DFT results

Compound & Space group & Method & Energy to promote an f electron to empty band states (Hubbard-I limit) [eV] \\
\hline
CeMnGe & P4/nmm & DFT-PBEsol & 1.4 \\
Sm6Ge2RuS14 & P3 & DFT-PBEsol & 6.7 \\